DFT results

ordered Mg0.4Cd0.2Hg0.2Zn0.2S in #8 by r2SCAN+D3(BJ)-ATM (remark: doubtful: it includes the strain energy of another functional's geometry) → energy relative to the composition-weighted average of Mg2Hg2ZnS5 and Mg2Cd2ZnS5 in their Cm forms 0.344 meV/atom